a free-standing (110) film of 6 cation layers cut from tetragonal (P42/nmc) Hf0.5Zr0.5O2, indexed on a 3.6 × 3.6 × 5.2 Å cell, Hf and Zr in alternate planes, with 2 HF taken up on each face per 26 Å² cell by r2SCAN+rVV10 (remark: not checked against measurements; it may have no barrier to the lower form; sensitive to the arrangement of H; only metastable; the k-mesh can miss a band edge) -> average bulk-based EA of the two surfaces 2.74 eV